{"compound": "α-cristobalite SiO2(101) with 4.9 single silanols per nm²", "system": "etch step (*O)3SiF + HF(g) + H2O(g) → (*O)2SiF2 + *OH + H2O(g) (HF breaking the Si-O back bond, with H2O as the proton's relay; biaxially strained by -4%), 1.50 nm² cell", "method": "r2SCAN+rVV10", "calculated gap of the thin slab with its surface states (before the step) [eV]": 6.84, "calculated gap of the thin slab with its surface states (after the step, with any gaseous product gone) [eV]": 6.91}
{"compound": "gas-phase ion-pair formation e⁻ + GaBr3(OMe2) → GaBr3⁻ + Me2O⁺ + e⁻", "method": "CCSD(T)//ωB97X-D3(BJ)", "remark": "not checked against measurements", "thermochemical threshold energy at 0 K [eV]": 8.98}